N on O's site in amorphous In-Ga-Zn oxide (In:Ga:Zn = 3:1:1), mean over sites, Fermi level at the conduction band minimum, against ½N2 and ½O2; HSE (remark: a learned potential made the glass; not checked against measurements, and a related check on crystals missed; a single hole may be bound too weakly); energy required to form the defect in charge state 0 4.65 eV
gaseous InH2(NMe2), name: (dimethylamido)dihydridoindium; ωB97M-V//ωB97X-D3(BJ); energy of the optimised cation relative to the vertically ionised molecule -0.45 eV
TiSi2 (titanium disilicide) (space group Fddd), B interstitial defect (B_i), energetically preferred site, B with 4 Si and 2 Ti neighbors; r²SCAN; ħω_min of the three B normal modes (frozen host) 61 meV; intermediate ħω of the three localized B modes in a rigid host lattice 67 meV; highest vibrational mode energy ħω of B (host atoms fixed) 81 meV
aqueous SiH3-Cl + HF2⁻ reaction (Si-Cl bond broken), extra explicit waters: 3, etchant: 1 M, mechanism: associative; ωB97M-V/C-PCM//B3LYP-D4 (remark: this method missed its lab check; no saddle was found, so a constrained structure stands in for it); G_rel of the 1st TS (forming Si–F bond, 25 °C, zero at separated reactants) 28.4 kJ mol⁻¹; G_rel(TS2) at 25 °C (Si–Cl bond rupture, isolated reactants = 0) -22.2 kJ mol⁻¹
an O vacancy holding one H in amorphous InGaZnO4 (cooled at 270 K/ps), charge 0, with H bonded to In at 1.88 Å, Ga at 2.08 Å, In at 2.32 Å, and 2.72 Å from the nearest O; r²SCAN (remark: a learned potential made the glass); net atomic charge of H from Bader analysis -0.40 e
H-covered Ni(111) at a coverage of 14.4 H atoms/nm², starting from the clean surface, reaction H(g) → H(surface), 0.62 nm² slab cell; RPBE//r²SCAN+rVV10 (remark: r2SCAN+rVV10 missed its lab check; its electronic state is in doubt); mean ΔE_rxn from zero up to this coverage -2.62 eV
Mn at the symmetric [1-100] tilt grain boundary with (11-21) boundary plane in hcp Ru, 1 solute atom per 0.84 nm²; r²SCAN (remark: this method missed its lab check); lowest segregation energy, referenced to a substitutional site in bulk Ru (negative values favour segregation) -0.37 eV
Y-doped CaTiO3 perovskite with 1 Y on Ti sites and 1 interstitial hydrogen per 8 f.u., stress-free P1 cell, most stable ordering found, pseudocubic frame with a ≤ b ≤ c, single-domain state at 0 K, strain held fixed; r²SCAN+rVV10 with PBEsol's Born charges and ε∞ (remark: this method missed its lab check; seems to include a switch that may be irreversible; the cell is polar, so this may be a frozen ferroelectric's response; r2SCAN+rVV10 overestimates undoped CaTiO3's permittivity); dielectric constant along b between fields of ±1 MV/cm 134; induced dipole moment per unit volume along b at 1 MV/cm (dielectrically stiffer sense) 6.80 μC/cm²; ESD at 1 MV/cm along b (stiffer bias polarity) 2.97 J/cm³; induced polarisation along the b axis at 1 MV/cm (softer polarity) 16.74 μC/cm²; stored energy density at 1 MV/cm along the b axis for the softer field polarity 3.54 J/cm³